Calculated properties

Formula; Space group; Theory; Result
Hf3Rh2C2; P-3m1; r²SCAN; "epitaxial strain on 4H-SiC(0001) at the optimal symmetry-conserving lattice match 4.1 %; MCIA on 4H-SiC(0001) (mismatch ≤ 2%) 107 Å²; epitaxial strain on 4H-SiC(0001) at the optimal symmetry-conserving simple lattice match 4.1 %; misfit strain for the best simple match to 4H-SiC(0001) 4.1 %"
ordered TiSb0.5P0.5; No. 194; r²SCAN; "epitaxial strain on 4H-SiC(0001) at the optimal symmetry-conserving lattice match 2.4 %; MCIA on 4H-SiC(0001) (mismatch ≤ 2%) 107 Å²; epitaxial strain on 4H-SiC(0001) at the optimal symmetry-conserving simple lattice match 15.4 %; misfit strain for the best simple match to 4H-SiC(0001) 15.4 %"
Ca2Pt3O8; R-3m; r²SCAN; "epitaxial strain on 4H-SiC(0001) at the optimal symmetry-conserving lattice match 1.1 %; MCIA on 4H-SiC(0001) (mismatch ≤ 2%) 33 Å²; epitaxial strain on 4H-SiC(0001) at the optimal symmetry-conserving simple lattice match 1.1 %; misfit strain for the best simple match to 4H-SiC(0001) 1.1 %"
BaSi4O9; No. 188; r²SCAN; "epitaxial strain on 4H-SiC(0001) at the optimal symmetry-conserving lattice match 5.5 %; MCIA on 4H-SiC(0001) (mismatch ≤ 2%) 107 Å²; epitaxial strain on 4H-SiC(0001) at the optimal symmetry-conserving simple lattice match 5.5 %; misfit strain for the best simple match to 4H-SiC(0001) 5.5 %"
Ca2Sn3O8; No. 166; r²SCAN; "epitaxial strain on 4H-SiC(0001) at the optimal symmetry-conserving lattice match 2.0 %; MCIA on 4H-SiC(0001) (mismatch ≤ 2%) 33 Å²; epitaxial strain on 4H-SiC(0001) at the optimal symmetry-conserving simple lattice match 2.0 %; misfit strain for the best simple match to 4H-SiC(0001) 2.0 %"
Mg2ZnO3; P-3m1; r²SCAN; "epitaxial strain on 4H-SiC(0001) at the optimal symmetry-conserving lattice match 2.9 %; MCIA on 4H-SiC(0001) (mismatch ≤ 2%) 98 Å²; epitaxial strain on 4H-SiC(0001) at the optimal symmetry-conserving simple lattice match 2.9 %; misfit strain for the best simple match to 4H-SiC(0001) 2.9 %"
RbInO2; No. 166; r²SCAN; "epitaxial strain on 4H-SiC(0001) at the optimal symmetry-conserving lattice match 6.2 %; MCIA on 4H-SiC(0001) (mismatch ≤ 2%) 107 Å²; epitaxial strain on 4H-SiC(0001) at the optimal symmetry-conserving simple lattice match 8.0 %; misfit strain for the best simple match to 4H-SiC(0001) 8.0 %"
pyrochlore Bi2Ti2O7; -; r²SCAN; "epitaxial strain on 4H-SiC(0001) at the optimal symmetry-conserving lattice match 15.7 %; epitaxial strain on 4H-SiC(0001) at the optimal symmetry-conserving simple lattice match 15.7 %; misfit strain for the best simple match to 4H-SiC(0001) 15.7 %"
Ga2(HPO3)3; No. 176; r²SCAN; "epitaxial strain on 4H-SiC(0001) at the optimal symmetry-conserving lattice match 22.5 %; MCIA on 4H-SiC(0001) (mismatch ≤ 2%) 221 Å²; epitaxial strain on 4H-SiC(0001) at the optimal symmetry-conserving simple lattice match 22.5 %; misfit strain for the best simple match to 4H-SiC(0001) 22.5 %"
palmierite-type Ba3V2O8; -; r²SCAN; "epitaxial strain on 4H-SiC(0001) at the optimal symmetry-conserving lattice match 6.3 %; MCIA on 4H-SiC(0001) (mismatch ≤ 2%) 205 Å²; epitaxial strain on 4H-SiC(0001) at the optimal symmetry-conserving simple lattice match 6.3 %; misfit strain for the best simple match to 4H-SiC(0001) 6.3 %"
pyrochlore Y2Hf2O7; Fd-3m; r²SCAN; "epitaxial strain on 4H-SiC(0001) at the optimal symmetry-conserving lattice match 16.8 %; MCIA on 4H-SiC(0001) (mismatch ≤ 2%) 164 Å²; epitaxial strain on 4H-SiC(0001) at the optimal symmetry-conserving simple lattice match 16.8 %; misfit strain for the best simple match to 4H-SiC(0001) 16.8 %"
Pb3V2O8; R-3m; r²SCAN; "epitaxial strain on 4H-SiC(0001) at the optimal symmetry-conserving lattice match 6.5 %; MCIA on 4H-SiC(0001) (mismatch ≤ 2%) 213 Å²; epitaxial strain on 4H-SiC(0001) at the optimal symmetry-conserving simple lattice match 6.5 %; misfit strain for the best simple match to 4H-SiC(0001) 6.5 %"
Na2Cd3Cl8; R-3m; r²SCAN; "epitaxial strain on 4H-SiC(0001) at the optimal symmetry-conserving lattice match 19.8 %; MCIA on 4H-SiC(0001) (mismatch ≤ 2%) 123 Å²; epitaxial strain on 4H-SiC(0001) at the optimal symmetry-conserving simple lattice match 19.8 %; misfit strain for the best simple match to 4H-SiC(0001) 19.8 %"
cubic double perovskite Ba2ScTaO6; -; r²SCAN; "epitaxial strain on 4H-SiC(0001) at the optimal symmetry-conserving lattice match 5.7 %; MCIA on 4H-SiC(0001) (mismatch ≤ 2%) 205 Å²; epitaxial strain on 4H-SiC(0001) at the optimal symmetry-conserving simple lattice match 5.7 %; misfit strain for the best simple match to 4H-SiC(0001) 5.7 %"